First-principles data

first transition state in the aqueous cleavage of the Zn-O bond of Zn(OH)(H2O)2-OIn(OH)2(H2O) (a cluster model of an oxide of In, Ga, Zn or Sn, such as IGZO or ITO) by oxalic acid, 3 further explicit waters, etchant at 1 mol/L, a path on which the metal first binds the new group; at this point: Zn-O forms / ωB97M-V/SMD//B3LYP-D4 / Wiberg bond index of the forming Zn–O bond: 0.04